trigonal Cs1 F6 Np1 Rb1 [P-31c]; r2SCAN+U; quadrupole coupling size (Rb): 12.4 MHz; highest NQR line (Rb): 6.18 MHz; field gradient Vzz (F): 2.88 ×10²¹ V/m²; field gradient's asymmetry (F): 0.11
LaZnSn [P63/mmc]; r²SCAN; quadrupole coupling size (Zn): 5.67 MHz; highest NQR line (Zn): 1.70 MHz; field gradient Vzz (Sn): -4.93 ×10²¹ V/m²; field gradient's asymmetry (Sn): 0.00
orthorhombic Lu1 Rb1 S1 Te2 Zn1 [Cmcm]; r2SCAN+rVV10; quadrupole coupling size (Lu): 516 MHz; highest NQR line (Lu): 103 MHz; field gradient Vzz (Zn): -2.50 ×10²¹ V/m²; field gradient's asymmetry (Zn): 0.57; quadrupole coupling size (Zn): 7.39 MHz; highest NQR line (Zn): 2.10 MHz
monoclinic Cl5 H1 Ru1 [C2/c]; r2SCAN+rVV10; quadrupole coupling size (H): 0.040 MHz; highest NQR line (H): 0.032 MHz
C3H16As2N2O8 [C2/c]; r2SCAN+rVV10; quadrupole coupling size (N): 1.29 MHz; highest NQR line (N): 1.10 MHz
orthorhombic Eu1 Ga3 La1 O7 [Cmm2]; r²SCAN; quadrupole coupling size (Eu): 388 MHz; highest NQR line (Eu): 115 MHz
RbClO2 [Cmcm]; r²SCAN; quadrupole coupling size (Cl): 97.8 MHz; highest NQR line (Cl): 50.8 MHz; field gradient Vzz (O): 24.6 ×10²¹ V/m²; field gradient's asymmetry (O): 0.39; quadrupole coupling size (O): 15.2 MHz; highest NQR line (O): 4.44 MHz
monoclinic Ca1 Nb1 O6 Sr2 [P2_1/c]; r²SCAN; quadrupole coupling size (Ca): 1.22 MHz; highest NQR line (Ca): 0.249 MHz; field gradient Vzz (Nb): -2.00 ×10²¹ V/m²; field gradient's asymmetry (Nb): 0.94; quadrupole coupling size (Nb): 15.5 MHz; highest NQR line (Nb): 2.38 MHz
monoclinic Br4 Cl2 Rb2 Ta1 [C2/m]; r2SCAN+rVV10; quadrupole coupling size (Ta): 522 MHz; highest NQR line (Ta): 112 MHz; field gradient Vzz (Br): 20.7 ×10²¹ V/m²; field gradient's asymmetry (Br): 0.29; quadrupole coupling size (Br): 155 MHz; highest NQR line (Br): 78.4 MHz
tetragonal As4 Cr1 La2 Pd3 [P-4m2]; r²SCAN; quadrupole coupling size (Cr): 2.34 MHz; highest NQR line (Cr): 1.17 MHz
Ca2MgPN [P4/mmm]; r²SCAN; quadrupole coupling size (N): 1.76 MHz; highest NQR line (N): 1.32 MHz
rhombohedral K3 Np1 Sc3 Te8 [R-3m]; r2SCAN+rVV10; quadrupole coupling size (Sc): 2.05 MHz; highest NQR line (Sc): 0.439 MHz
orthorhombic Al1 K1 P2 Rb2 [Ibam]; r2SCAN+rVV10; quadrupole coupling size (K): 6.77 MHz; highest NQR line (K): 3.42 MHz; field gradient Vzz (Al): -0.32 ×10²¹ V/m²; field gradient's asymmetry (Al): 0.66; quadrupole coupling size (Al): 1.14 MHz; highest NQR line (Al): 0.319 MHz
triclinic Bi2MgTiO6 (bismuth magnesium titanate) [P1]; r²SCAN; quadrupole coupling size (Ti): 18.7 MHz; highest NQR line (Ti): 3.97 MHz
tetragonal Nb2 Rh3 Zn1 [P4/mmm]; r²SCAN; quadrupole coupling size (Zn): 1.19 MHz; highest NQR line (Zn): 0.357 MHz
C26H24MnN6O2S2 [P-1]; r2SCAN+rVV10; quadrupole coupling size (O): 11.2 MHz; highest NQR line (O): 3.32 MHz; field gradient Vzz (S): 20.7 ×10²¹ V/m²; field gradient's asymmetry (S): 0.12; quadrupole coupling size (S): 34.7 MHz; highest NQR line (S): 17.4 MHz